We ran DFT (r2SCAN) on NZP-type CaTi4P6O24 and found that its highest phonon frequency is 1239 cm-1, its highest longitudinal phonon frequency at gamma is 1239 cm-1, its mean phonon frequency is 501 cm-1, its Debye temperature of the mean phonon frequency is 961 K, its widest phonon gap is 282 cm-1 and its zero point energy is 93.1 meV/atom.